Computed values

At the GGA-PBEsol level, Cr3Nb4N7 (R-3m) (at 6 GPa) (remark: doubtful: two programs disagree under PBEsol) shows a D(E) averaged from about 0.4 eV below to about 0.4 eV above EF of 0.559 states/eV per atom, an electron spin polarization in an energy window around EF of 22.20 % and a maximum site-projected spin moment of 2.437 Bohr magnetons.